## Nb$_{6}$MoCo in #47
AM05 results
density of states within about 0.2 eV of the Fermi level: 0.791 states/eV per atom

## Sc$_{2}$W in #139
r2SCAN+SOC results
density of states within about 0.2 eV of the Fermi level: 1.425 states/eV per atom
mean Fermi velocity: 2.893 10⁵ m/s

## Mg3Lu4Al in P4/mmm, +2.4% biaxial strain in the (001) plane
EV93 results
density of states within about 0.2 eV of the Fermi level: 0.777 states/eV per atom

## La$_{3}$Mg$_{4}$Lu in #123, biaxially strained by +2.25% in the (001) plane, cell otherwise fixed
r2SCAN results
density of states within about 0.2 eV of the Fermi level: 1.150 states/eV per atom
energy relative to the unstrained cell: 7.517 meV/atom
mean in-plane stress, positive in tension: 1.619 GPa